First-principles data

## tetragonal Pd$_{5}$HgSe (#123), neutral palladium interstitial, 28-atom cell
optB88-vdW results
average DOS within approximately ±0.4 eV of the Fermi level: 0.505 states/eV per atom